Y2OTe2 (space group C2/m, monoclinic)
functional: r²SCAN+rVV10 shifted to the HSE06 gap
static index of refraction (electronic only): 3.12
electronic dielectric constant: 9.73
RI at 589 nm: 3.10
static electronic birefringence: 0.381
optical anisotropy Δn (589 nm): 0.474
photon energy at which the direct absorption coefficient reaches 1 μm⁻¹: 1.03 eV

Rb3K3MgCl8 (space group R-3m, rhombohedral)
functional: r²SCAN+rVV10 shifted to the HSE06 gap
static index of refraction (electronic only): 1.53
electronic dielectric constant: 2.35
RI at 589 nm: 1.55
static electronic birefringence: 0.004
optical anisotropy Δn (589 nm): 0.004
Abbe's number: 51

La3GdN4 (space group P1, triclinic)
functional: r²SCAN shifted to the HSE06 gap
static index of refraction (electronic only): 2.87
electronic dielectric constant: 8.22
RI at 589 nm: 3.40
static electronic birefringence: 0.248
optical anisotropy Δn (589 nm): 0.257
photon energy at which the direct absorption coefficient reaches 1 μm⁻¹: 1.64 eV

KGa(SeO4)2 (space group C2/m, monoclinic)
functional: r²SCAN shifted to the HSE06 gap
static index of refraction (electronic only): 1.68
electronic dielectric constant: 2.84
RI at 589 nm: 1.70
static electronic birefringence: 0.037
optical anisotropy Δn (589 nm): 0.038
Abbe's number: 50